Simulation summary

Formula, Space group, Method, Density of states within about 0.4 eV of the Fermi energy [states/eV per atom], VRH shear modulus G [GPa], Young's modulus E in the Hill approximation [GPa], Elastic constant C11 [GPa], Elastic constant C12 [GPa], Elastic constant C44 [GPa]
cubic ZrPtNi4, F-43m, HSE06, 0.552, 97.26, 253.6, 341.1, 153.0, 99.46